Calculated properties

diamond (C), substitutional Cd dopant, defect charge +1, spin magnetic moment 3 μB by PBEsol (remark: its small supercell probably lowers the symmetry; from a small supercell, whose images affect the defect strongly) → d(Cd–C) for the 4 closest C atoms 1.92 Å, radial force constant kr between Cd and each of its 4 nearest C neighbours 24.1 eV/Å²